Calculated properties

[r²SCAN] a-GaZnO (Ga:Zn = 1:2), O atom (bonded to 1 Ga and 2 Zn; 1.89 Å from the defect) at interstitial H (charge +1; as a hydroxyl; nearest metals Ga at 2.5 Å, Zn at 2.5 Å, Zn at 2.8 Å, Ga at 3.0 Å and Zn at 3.3 Å) (remark: such values missed their lab check; a learned potential made the glass; includes a lasting rearrangement of the glass): ¹⁷O NMR quadrupolar coupling parameter C_Q = 3.89 MHz, electric-field-gradient (EFG) asymmetry η = 0.46
[r2SCAN ΔSCF on r2SCAN+rVV10 geometries] surface-fluorinated monoclinic HfO2(001) bearing 7.6 bridging fluorine atoms per square nanometer, Cl atom (bonded to Zr; one of 2 alike) of intact adsorbed ZrCl4, at a coverage of 0.95/nm² (remark: not checked against measurements; one of several forms of this termination; the surface is metastable, as it has a lower form): Cl 2p3/2 core-level shift (CLS) from the line of Cl bound to Zr in gas-phase ZrCl4 = -1.76 eV, initial-state contribution to the chlorine 2p3/2 chemical shift from chlorine bonded to zirconium in ZrCl4 vapour = -0.76 eV, final-state contribution to the Cl 2p3/2 core-level shift relative to Cl bonded to Zr in gas-phase ZrCl4 = -1.00 eV
[PBE0-D3(BJ)/SMD//B3LYP-D4] solution-phase oxidation of the Si-Si linkage of SiH3-SiH3 (a molecular cluster representing silicon) by H2O2 in water, single-step oxidation mechanism, +1 explicit H2O, 1 M etchant (remark: this method missed its lab check): maximum Gibbs energy rise from the reactants or any minimum to a later transition state at 25 °C = 130.7 kJ/mol, log₁₀(k_TST/s⁻¹) per bond (25 °C, [etchant] = 1 M) = -10.1
[optB88-vdW//rev-vdW-DF2] Cl loss from SiHCl3* to give SiHCl2* and Cl* on the Si-terminated (10-12) facet of NbSi2 already carrying 6.5 Br adatoms per nm², lateral cell area: 1.53 nm² (remark: not checked against measurements; the surface itself rearranges): reaction energy at infinite separation of the adsorbed species = 0.70 eV
[r²SCAN] zinc-blende GaAs (F-43m), B on Ga's site next to Cu on Ga's site, charge 0, atom: Cu with 4 As at 2.37 to 2.40 Å, part of the defect (remark: the ground state's spin is unsure): ground-state Bader charge of Cu = 0.24 e
[HSE06 at r2SCAN's lattice] 3C-SiC (F-43m), vacancy–carbon complex (Vac_Si–C_Si), 3C structure, net charge -1, Cs-symmetric geometry: shortest C–C bond length at the defect = 1.570 Å
[HSE06 on r2SCAN geometries] a-InZnO (In:Zn = 1:3), H atom (neighbours Zn at 1.68 Å (which has 3 O), In at 1.86 Å (6 O), Zn at 2.24 Å (4 O); nearest O at 2.40 and 2.41 Å) at interstitial H (charge -1; as H on metal; nearest metals Zn at 1.7 Å, In at 1.9 Å, Zn at 2.2 Å, In at 2.5 Å and Zn at 2.9 Å) (remark: such values missed their lab check, which had only other elements; a learned potential made the glass; usually not the lowest form at this charge): ²H quadrupole coupling constant C_Q = 0.051 MHz, electric-field-gradient (EFG) asymmetry η = 0.62
[r²SCAN] Nb, magnesium–vacancy pair moving on the niobium sublattice, path: the lowest for long-range travel: migration barrier = 0.56 eV
[HSE06 at r2SCAN's lattice] O1 Zn1, sulfur at the oxygen position, defect charge 0, point group C3v: interatomic distance d_S–Zn from the defect S, averaged over 4 adjacent Zn atoms = 2.242 Å
[r²SCAN] amorphous In-Ga-Zn-O (In:Ga:Zn = 3:1:1), O atom (bonded to 4 In; 3.39 Å from the defect) at an O vacancy (charge 0; the missing O was bonded to 3 In; nearest metals In at 1.7 Å, In at 1.9 Å, In at 2.0 Å, In at 3.6 Å and Zn at 3.7 Å) (remark: such values missed their lab check; a learned potential made the glass): ¹⁷O NMR quadrupolar coupling parameter C_Q = -1.43 MHz, electric-field-gradient (EFG) asymmetry η = 0.73
[harmonic transition-state theory on RPBE//rev-vdW-DF2] SiH3N(CH3)2* dissociation to SiH2N(CH3)2* + H* on the (111) face of Si-terminated CoSi2 carrying 3.6 CO per nm², lateral cell area: 1.12 nm² (remark: may be too fast, as any rise to the separated fragments isn't counted; the reactant is unbound in this method, so this means little): log₁₀ of the forward rate constant kf (s⁻¹) at 200 °C = 5.2, log₁₀ of the forward rate constant kf (s⁻¹) at 300 °C = 6.4, log₁₀ of the forward rate constant kf (s⁻¹) at 400 °C = 7.2
[r²SCAN] amorphous Ga-Zn oxide (Ga:Zn = 5:1), Ga atom (bonded to 4 O; 3.43 Å from the defect) at an O vacancy (charge +2; the missing O was bonded to 2 Ga and 2 Zn; nearest metals Ga at 2.2 Å, Ga at 2.4 Å, Zn at 2.5 Å, Zn at 2.8 Å and Ga at 3.4 Å) (remark: such values missed their lab check; a learned potential made the glass): C_Q (e²qQ/h) of ⁷¹Ga = -18.4 MHz, electric-field-gradient (EFG) asymmetry η = 0.84
[ωB97X-D3(BJ)] entrance complex for the HfF3 + GeH3F abstraction channel of the gas-phase HfF4 + GeH3 reaction, doublet spin state: scissile Hf–F bond distance = 1.92 Å, Hf-F MBO (bond broken on reaction) = 0.95, Ge-F bond distance (bond that forms during the reaction) = 3.26 Å, Mayer bond order of the new Ge–F bond made by the reaction = 0.00
[HSE06 on r2SCAN geometries] a-Ga2O3, Ga atom (neighbours O at 1.83, 1.87, 1.87 and 1.88 Å; nearest metal Ga at 2.97 Å; 4.08 Å from the defect) at an O vacancy with one H 3.4 Å away (charge 0; as H on metal; the missing O was bonded to 3 Ga; the metals nearest to the vacant site are Ga at 2.2 Å, Ga at 2.4 Å, Ga at 2.6 Å, Ga at 3.1 Å and Ga at 3.3 Å) (remark: a learned potential made the glass; this form is never the stable one in HSE06): s-orbital spin population in the atom's PAW sphere = 0.002 electrons, p-projected spin density integrated over the atomic PAW sphere = 0.003 electrons, d-orbital spin population in the atom's PAW sphere = 0.001 electrons
[HISS] oxygen interstitial close to the SiO2/Si3N4 interface, interface 2, 1.4 Å deep in a-Si3N4, charge +2 with 2 Si neighbours, charge -2 with 2 Si neighbours, Fermi energy at the a-Si3N4 valence-band top, O2-molecule reservoir (remark: one site in one model; includes a wider rearrangement of the stack; the defect moves or rebonds away from this site; not converged with the cell's size; its depth differs with its charge; not checked against measurements): defect formation energy in charge state +2 = -1.90 eV
[BEEF-vdW on rescaled rev-vdW-DF2 geometries] Ga in place of one Al atom in the top plane of the Al-terminated NiAl(100) surface (remark: the same calculation in rev-vdW-DF2 missed its lab check on pure metals; the clean slab may be magnetic): E_subst for Ga replacing Al, with μ(Ga) = E(GaH3, gas) − (3/2)E(H2, gas) and μ(Al) = E(solid Al) per atom = -1.28 eV
[ωB97X-D3(BJ)] reaction of RuCl3I with HI to form RuCl2I2 and HCl in the gas phase (remark: a ground state's spin is unsure): ΔS of reaction at 1 bar and 298 K = -2.4 J/(mol K), zero-point energy difference (products minus reactants) = 2.2 kJ/mol
[LAK on r2SCAN geometries] amorphous In-Ga-Zn-O (In:Ga:Zn = 4:1:1), O atom (bonded to 2 In and 1 Ga; 3.98 Å from the defect) at an O vacancy holding one H (charge +1; as H on metal; the missing O was bonded to 4 In; nearest metals In at 2.1 Å, In at 2.2 Å, In at 2.3 Å, In at 2.8 Å and In at 3.8 Å) (remark: such values missed their lab check; a learned potential made the glass): ¹⁷O NMR quadrupolar coupling parameter C_Q = 5.03 MHz
[r²SCAN] Ge (Fd-3m), ordered alloy with Ti substituting for 1 of 16 Ge atoms, Ge15Ti (F-43m), uncharged cell, pure shear stress on (111) along [11-2], other stresses zero (remark: not checked against measurements; earlier instabilities weren't tested): ideal shear strength (first maximum of the true stress) = 4.84 GPa, engineering shear strain γ at the ideal shear strength = 24.5 %, change in ideal shear strength relative to the pure host = -21.7 %
[HSE06 ΔSCF on r2SCAN+rVV10 geometries] bare (10-10) face of AlN, surface Al atom (bonded to 3 N, and to B of the adsorbate; level with the adsorbate-free surface's top heavy atom) beside reacted B2H6 (rearranged), at a coverage of 1.08/nm² (remark: its lab check passed, but had no case like this; its calibration, in a metal, may not carry over; other products may be lower): EB(Al 2p3/2) (adsorbate-free surface E_vac = 0, calibrated to one experimental line) = 78.86 eV
[LDA] monoclinic ZrO2 (P21/c) alloyed with Mg and W at 6.25% and 6.25% of the metal sites, respectively, zero pressure, one Zr28Mg2W2O64 SQS (remark: not checked against measurements): shortest cell edge in the pseudocubic setting = 5.066 Å, intermediate pseudo-cubic cell parameter = 5.156 Å, long-axis lattice parameter of the pseudocubic cell = 5.220 Å
[r2SCAN ΔSCF on r2SCAN+rVV10 geometries] (101) face of alpha-cristobalite SiO2 carrying 4.9 hydroxyls per square nanometre as single silanols, C atom (in C7H9O3Ru; bonded to 3 H and C) of the adsorbed product of the step O-Ru(EtCp)* + O3 → O-Ru(EtCpO3)* (earlier: Ru(EtCp)(dmpd) binds at O-H and loses dmpd as Hdmpd; dmpd = 2,4-dimethylpentadienyl), at a coverage of 0.61/nm² (remark: its lab check passed, but had no case like this; the product may have lower forms): EB(C 1s) (adsorbate-free surface E_vac = 0, calibrated to one experimental line) = 289.91 eV
[PW6B95-D3(BJ)//ωB97X-D3(BJ)] gas-phase oxidative addition Ir(EtCp)(CO) + H2O → IrH(EtCp)(OH)(CO) (remark: the same calculation in ωB97M-V missed its lab check on activation energies; strong spin-orbit coupling is left out): TS enthalpy relative to isolated reactants (triplet surface, T = 298 K) = 117.9 kJ/mol
[HISS] rutile (TiO2), iridium at the titanium position, overall spin moment 3 μB when the defect charge is +2, 2 μB when it is +1 (remark: depends on the cell's size; such barriers missed their lab check, and real ones can be far lower): Eb,n (classical, CC diagram, q = +2 before capture) = 1.04 eV, Marcus barrier for electron capture in charge state +2 = 1.08 eV